1. bare molybdenum (110) substrate, band of the antisymmetric deformation of CH3 bonded to three Mo (the higher in wavenumber of 2 such; one mode per cell) at the reacting site after the step GaMe3 → GaMe2* + Me*, 1.1 nm² supercell: rev-vdW-DF2 (remark: not checked against measurements; the product may have lower forms) IR band intensity per simulation cell (electric field along the surface normal) 0.0 km/mol
2. β-Si3N4(0001) with 6.0 NH2 and 6.0 NH per nm², band of the N-H stretch of weakly hydrogen-bonded NH bonded to two Si (the higher in wavenumber of 2 such; one mode per cell) at the reacting site before the step N-HfCl3* + NH3 → N-HfCl2(NH2)* + HCl (earlier: HfCl4 binds at N-H and loses Cl as HCl), 1.5 nm² cell: r2SCAN+rVV10 (remark: such values missed their lab check in r2SCAN+rVV10) harmonic frequency 3493 1/cm, ν̃_harm with H replaced by ²H 2553 1/cm